We ran r2SCAN on cubic Cs₂MgFe(CN)₆ (cesium magnesium hexacyanoferrate(II)) (space group Fm-3m) and found that its phonon cutoff frequency is 2199 1/cm, its arithmetic mean of the phonon frequencies is 530 1/cm, its ΘD from the first moment of the phonon DOS is 1016 K, its maximum phonon gap width Δω_max is 1488 1/cm, its energy of zero-point lattice vibrations is 98.5 meV atom⁻¹ and its specific heat at constant volume at 298 K is 0.563 J/(g K).
When rhombohedral ZnPt₃O₈ (space group R-3m) is calculated with r2SCAN+rVV10 (remark: may be too low, without LO-TO splitting), the phonon cutoff frequency is 620 1/cm.
When orthorhombic Sr₂GaSbSe₅ (space group Cmc2₁) is calculated with r2SCAN+rVV10, the phonon cutoff frequency is 282 1/cm, the highest zone-center longitudinal optical phonon frequency is 282 1/cm, the arithmetic mean of the phonon frequencies is 125 1/cm, the ΘD from the first moment of the phonon DOS is 240 K, the maximum phonon gap width Δω_max is 15 1/cm and the energy of zero-point lattice vibrations is 23.3 meV atom⁻¹.
We ran r2SCAN on tetragonal BaMnPF (space group P4/nmm) and found that its phonon cutoff frequency is 362 1/cm, its highest zone-center longitudinal optical phonon frequency is 357 1/cm, its arithmetic mean of the phonon frequencies is 187 1/cm, its ΘD from the first moment of the phonon DOS is 360 K, its maximum phonon gap width Δω_max is 0 1/cm and its energy of zero-point lattice vibrations is 34.9 meV atom⁻¹.
When Sr5(PO4)3F (space group P63/m) is calculated with r2SCAN, the phonon cutoff frequency is 1106 1/cm, the highest zone-center longitudinal optical phonon frequency is 1106 1/cm, the arithmetic mean of the phonon frequencies is 412 1/cm, the ΘD from the first moment of the phonon DOS is 790 K, the maximum phonon gap width Δω_max is 344 1/cm and the energy of zero-point lattice vibrations is 76.6 meV atom⁻¹.
We ran r2SCAN+U on SrLaCoFeO6 (space group Cm) (remark: may be too low, without LO-TO splitting) and found that its phonon cutoff frequency is 655 1/cm.
We ran r2SCAN on rhombohedral ordered K₀.₂₅Li₀.₇₅BO₂ (space group R-3) and found that its phonon cutoff frequency is 1472 1/cm, its highest zone-center longitudinal optical phonon frequency is 1472 1/cm, its arithmetic mean of the phonon frequencies is 581 1/cm, its ΘD from the first moment of the phonon DOS is 1115 K, its maximum phonon gap width Δω_max is 91 1/cm and its energy of zero-point lattice vibrations is 108.1 meV atom⁻¹.
When CeAu2Al2 (space group P4/nmm) is calculated with r2SCAN, the phonon cutoff frequency is 322 1/cm, the arithmetic mean of the phonon frequencies is 155 1/cm, the ΘD from the first moment of the phonon DOS is 297 K, the maximum phonon gap width Δω_max is 121 1/cm, the energy of zero-point lattice vibrations is 28.8 meV atom⁻¹ and the specific heat at constant volume at 298 K is 0.199 J/(g K).
We ran r2SCAN on HoWB4 (space group Pbam) and found that its phonon cutoff frequency is 900 1/cm, its arithmetic mean of the phonon frequencies is 467 1/cm, its ΘD from the first moment of the phonon DOS is 895 K, its maximum phonon gap width Δω_max is 98 1/cm, its energy of zero-point lattice vibrations is 86.8 meV atom⁻¹ and its specific heat at constant volume at 298 K is 0.250 J/(g K).
We ran r2SCAN on scheelite-type potassium perruthenate (remark: may be too low, without LO-TO splitting) and found that its phonon cutoff frequency is 924 1/cm.
When Fe3B7O13Cl (space group R3c) is calculated with r2SCAN+U, the phonon cutoff frequency is 1393 1/cm, the highest zone-center longitudinal optical phonon frequency is 1393 1/cm, the arithmetic mean of the phonon frequencies is 612 1/cm, the ΘD from the first moment of the phonon DOS is 1173 K, the maximum phonon gap width Δω_max is 137 1/cm and the energy of zero-point lattice vibrations is 113.7 meV atom⁻¹.
We ran r2SCAN+rVV10 on orthorhombic KF·2H₂O (space group Pmc2₁) and found that its phonon cutoff frequency is 3602 1/cm, its highest zone-center longitudinal optical phonon frequency is 3602 1/cm, its arithmetic mean of the phonon frequencies is 981 1/cm, its ΘD from the first moment of the phonon DOS is 1882 K, its maximum phonon gap width Δω_max is 1676 1/cm and its energy of zero-point lattice vibrations is 182.5 meV atom⁻¹.